Simulation summary

Task: estimate the mTASK result for ordered GeSe0.5Te0.5 [Pm, #6] (remark: doubtful).
Answer: electron effective mass 0.22 m0